vdW-DF3-opt1 gives ordered Na₀.₅Li₀.₅S in I4̄m2 an energy of mixing from LiS and NaS in the I4/mmm structure of 57.93 meV/atom.
optB88-vdW predicts that ordered Na₀.₂₅Li₀.₇₅S in C222 (remark: doubtful: the cell and its end members may not have kept one structure) has an energy of mixing from LiS and NaS in the I4/mmm structure of 13.00 meV/atom.
optB88-vdW predicts that ordered Na₀.₇₅Li₀.₂₅S in C222 has an energy of mixing from LiS and NaS in the I4/mmm structure of 10.08 meV/atom.